Simulation summary

Calculations on a substrate-free layer, 2.28 nm thick, parallel to the (111) plane of molybdenum (Im3̄m) (25 atomic layers thick, [101̄] transport at 300 K, states projected onto atom-centered spheres) with r²SCAN yield a share of the ballistic conductance (layer 1 from the top) of 5.2 %, a share of the ballistic conductance (layer 2 from the top) of 3.5 %, a share of the ballistic conductance (layer 3 from the top) of 5.1 %, a share of the ballistic conductance (layer 4 from the top) of 3.4 %, a share of the ballistic conductance (layer 5 from the top) of 3.3 % and a share of the ballistic conductance (layer 6 from the top) of 4.1 %. With optB88-vdW//rev-vdW-DF2, we obtain for the reaction Rh(CH3)(CO)2* + H* → Rh(CO)2* + CH4* on Rh(111) (remark: this method puts whole depositions too far uphill) a reaction energy (each species adsorbed separately) of -0.15 eV. Calculations on CH₂C* → CHC* + H* on Cu(111) with RPBE//rev-vdW-DF2 (remark: not checked against measurements) yield a reaction energy (each species adsorbed separately) of 0.51 eV. With r²SCAN+rVV10, we obtain for a freestanding (111)-oriented cubic fluorite CeO₂ (Fm-3m) film 5 cation layers thick (double-sided NH₃ adsorption, 1 per side per 51 Å² cell) (remark: not checked against measurements; sensitive to the arrangement of H) a magnitude of the difference between its faces' vacuum levels of 0.00 eV and a change in ionisation energy from the bare film (from the bulk band edge, mean of both faces) of -1.23 eV. With CCSD(T)//ωB97X-D3(BJ), we obtain for the formation of the HfO⁺/Br⁻ ion pair in electron collisions with free HfOBr molecules (remark: not checked against measurements) a thermochemical threshold energy at 0 K of 8.05 eV. With PBEsol ΔSCF on r²SCAN+rVV10 geometries, we obtain for a C atom (bonded to 3 F and C; one of 2 alike) of intact adsorbed hexafluoroacetylacetone (enol) on fluorinated monoclinic HfO2(-111), with 18.3 F per nm² (coverage 0.76 per nm²) (remark: its lab check passed, but had no case like this; the surface is metastable, as it has a lower form; a bond of the surface opens) a core-level C 1s binding energy (from the vacuum level of the adsorbate-free surface, calibrated to one measured line) of 298.39 eV. Calculations on Pca2₁ HfO₂ with 18.8% Sn on the cation sites (stress-free, one Hf₂₆Sn₆O₆₄ SQS, homogeneous ferroelectric reversal, oxygen shifting across the cation planes via the Pbcm phase) with r²SCAN+rVV10 yield a volume per cation site (at the transition state) of 32.34 Å³ and a calculated band gap (at the transition state) of 3.92 eV. Calculations on a Ga atom (bonded to 5 O; 3.83 Å from the defect) at an O vacancy (charge +2; the missing O was bonded to 1 Ga and 2 Zn; nearest metals Zn at 2.6 Å, Zn at 2.8 Å, Zn at 2.9 Å, Ga at 2.9 Å and Ga at 3.5 Å) in amorphous-phase InGaZnO₄ with r²SCAN (remark: not checked against measurements; a learned potential made the glass; without the cell's charged background, about 0.2 eV higher per unit of positive charge; with the core hole its sign may differ) yield an initial-state Ga 1s binding-energy shift (relative to its element's mean in the defect-free film) of 0.28 eV and an initial-state Ga 1s binding-energy shift (relative to the same atom without the defect) of 0.15 eV. With LAK on r²SCAN geometries, we obtain for an In atom (bonded to 6 O; 3.13 Å from the defect) at interstitial H (charge +1; as a hydroxyl; nearest metals Ga at 2.5 Å, Zn at 2.6 Å, In at 2.7 Å, Zn at 2.8 Å and In at 3.0 Å) in a-InGaZnO (In:Ga:Zn = 2:1:1) (remark: such values missed their lab check, which had only other elements; a learned potential made the glass; includes a lasting rearrangement of the glass) a quadrupole coupling C_Q of ¹¹⁵In of 263 MHz. With r²SCAN-D4//ωB97X-D3(BJ), we obtain for the gas-phase dissociative electron attachment e⁻ + In(vinyl)2 → In(vinyl)⁻ + C2H3 (remark: not checked against measurements) a thermochemical threshold energy at 0 K of 0.95 eV. With HISS, we obtain for interstitial Ti in diamond cubic Si (Fd-3m) (net spin 2 μB at charge +2 and 3 μB at charge +1) (remark: this level is far from its measurements; such values missed their lab check) a relaxation energy (charge +2, from the geometry of charge +1) of 0.06 eV, a Huang Rhys factor (charge +2, from the geometry of charge +1) of 2.3, an effective phonon energy (charge +2, along the +2/+1 configuration coordinate) of 28 meV, a relaxation energy (charge +1, from the geometry of charge +2) of 0.06 eV, a Huang Rhys factor (charge +1, from the geometry of charge +2) of 2.2 and an effective phonon energy (charge +1, along the +2/+1 configuration coordinate) of 29 meV. Calculations on the reaction CH2CNHC* → CH2CNC* + H* on Ru(0001) with harmonic transition-state theory on optB88-vdW//rev-vdW-DF2 (remark: the same calculation in rev-vdW-DF2 missed its lab check on barriers) yield a log10 of the forward rate constant in s⁻¹ (200 °C) of 1.5, a log10 of the forward rate constant in s⁻¹ (300 °C) of 3.6, a log10 of the forward rate constant in s⁻¹ (400 °C) of 5.0 and a log10 of the backward rate constant in s⁻¹ (300 °C, per site at unit coverages) of 2.5. With HSE06 on r²SCAN geometries, we obtain for a Ga atom (neighbours O at 1.83, 1.85 and 1.88 Å; nearest metal Ga at 2.97 Å; 1.94 Å from the defect) with the most spin in its sphere at an O vacancy (charge +1; the missing O was bonded to 1 Ga and 2 Zn; nearest metals Ga at 1.9 Å, Zn at 2.1 Å, Zn at 2.5 Å, Zn at 3.2 Å and Ga at 3.3 Å) in a-InGaZnO (In:Ga:Zn = 1:1:2) (remark: not checked against measurements; a learned potential made the glass; this method's Ga and In couplings were 30 to 70% too small in two measured radicals; the isotropic part lacks core polarization; this form is never the stable one in HSE06) an isotropic ⁶⁹Ga hyperfine coupling of 1927 MHz, a principal ⁶⁹Ga hyperfine value (smallest in size) of 1855 MHz, a principal ⁶⁹Ga hyperfine value (middle in size) of 1857 MHz and a principal ⁶⁹Ga hyperfine value (largest in size) of 2069 MHz. Calculations on an O atom (in C5MoO5; bonded to C; one of 5 alike) of the adsorbed product of the step Mo(CO)6 → Mo(CO)5* + CO* on pristine aluminum (111) substrate (adsorbed at an areal density of 0.91/nm²) with r²SCAN on r²SCAN+rVV10 geometries (remark: the product may have lower forms) yield a Bader charge of O (ground state) of -1.16 e, a Bader charge of O (with the core hole, counting its charge) of -0.74 e, an adsorbate's gain of Bader electrons with the core hole (which overstates the charge transfer) of 0.88 and a range of the initial-state O 1s shifts over the like atoms (highest less lowest) of 0.13 eV. Calculations on gaseous Co(C2H5)I(CO)2(NO) with PW6B95-D3(BJ)//ωB97X-D3(BJ) (remark: spin-contaminated) yield an energy of the triplet relative to the singlet of 33.1 kJ/mol. With ωB97M-V//PBE0-D3(BJ), we obtain for gaseous Fe(CO)3 a ground-state spin multiplicity of 3. With r²SCAN, we obtain for polar orthorhombic (Pca21) HfO₂ with Sc on 18.8% of the cation sites and compensating vacancies on 4.69% of the O sites (0 GPa, Hf₂₆Sc₆O₆₁ quasirandom supercell, single configuration, single domain, 1-axis on the long axis, 3-axis on the polarization vector as defined from cubic fluorite) (remark: not checked against measurements; the polar phase is strongly distorted; a more distorted form of the stress-free polar phase is lower) a piezoelectric constant e31 of -0.01 C/m², a piezoelectric constant e32 of -0.79 C/m², a piezoelectric constant e15 of 0.06 C/m² and a piezoelectric constant e24 of 0.82 C/m². With PBEsol, we obtain for P42/nmc-phase HfO₂ whose cation sites are 18.8% Fe and whose O sites are 4.69% vacant, the vacancies compensating the dopant (fully relaxed Hf₂₆Fe₆O₆₁ supercell, one special quasi-random structure) (remark: the same calculation in r2SCAN+rVV10 missed its lab check; the tetragonal cell is distorted, and is tetragonal only on average) an energy relative to the polar Pca21 phase of -20.1 meV per formula unit. With optB86b-vdW, we obtain for 7-layer MoS₂ with AbA BcB CaC AbA BcB CaC AbA stacking (stacking order: bottom → top, anions: uppercase) (remark: not checked against measurements) a lattice constant (fixed at the lone layer's) of 3.161 Å, an interlayer binding energy (per interface) of 25.25 meV/Å², an electrostatic potential step (vacuum above minus below) of -356.0 mV and an out-of-plane 2D polarization (positive upward) of -3.152 pC/m. Calculations on pseudomorphic iron on platinum (110) with r²SCAN+rVV10 yield a biaxial misfit strain (positive if stretched) (against fcc (110) at the same volume per atom) of 9.1 %. Calculations on slip by 1/2[11̄0] on the (111) plane in cadmium(II) telluride (F4̄3m) (shuffle-set slip, 10×10²⁰ valence-band holes per cubic centimeter) with PBEsol on r²SCAN geometries (remark: not checked against measurements) yield a unstable stacking fault energy (relaxed only along the normal) of 430 mJ/m². Calculations on an O₂Si≡Si• centre near the SiO₂/Si(110) interface (1.4 Å into the amorphous SiO2 from interface 1, total charge 0, reaction: Si-H + H2O → Si-OH + H2) with HISS (remark: one path at one site in one model; not checked against measurements) yield an energy of the initial state relative to the neutral passivated site alone and H2O in the gas of -0.29 eV and an energy of the transition state relative to the neutral passivated site alone and H2O in the gas of 1.60 eV. Calculations on Ag-for-S substitution in a freestanding 2H-phase WS₂ monolayer with r²SCAN+rVV10 yield a most stable charge with Fermi level in mid gap of 0.00 e. Calculations on polar o-phase HfO₂ with Zr on 50% of cation sites, the dopants occupying neighbouring cation planes one after another, perpendicular to the Pca2_1 c axis (no external stress, supercell composition Hf₁₆Zr₁₆O₆₄) with PBEsol yield a mean static permittivity (at fixed strain) of 24.2, a static permittivity along the long axis a (at fixed strain) of 21.3, a static permittivity along b (at fixed strain) of 26.8 and a static permittivity along the polar axis c (at fixed strain) of 24.5.